First-principles data

the BaReF6(11-20) surface in R-3m, rhombohedral (7.5 Å thick film) was studied in HSE06, where its surface energy per unit area equals 0.2 J m-2.